{"formula": "PdPt4Ni3", "sg": "I4/mmm", "xc": "PBEsol+DMFT", "theoretical band gap [eV]": 0.00}
{"formula": "Ba3SrMn2O6", "sg": "C2", "xc": "r2SCAN", "density of states within about 0.4 eV of the Fermi level [states/eV per atom]": 0.113, "spin polarisation near the Fermi level [%]": 0.81, "largest spin moment on one atom [μB]": 3.492}